With ωB97M-V//ωB97X-D3(BJ), we obtain for gaseous Fe(C6H6)(C4H6)⁻ (doublet, anion of: (benzene)(butadiene)iron) (remark: the ion is at best metastable) an electronic energy difference E(quartet) − E(doublet) of 0.35 eV.
Calculations on gaseous CrCp(CO)(NO)⁺ (doublet, cation of: carbonyl(cyclopentadienyl)(nitrosyl)chromium) with PBE0-D3(BJ)//ωB97X-D3(BJ) (remark: the quartet is spin-contaminated, so the true gap may differ much; a ground state's spin is unsure) yield an electronic energy difference E(quartet) − E(doublet) of -0.06 eV.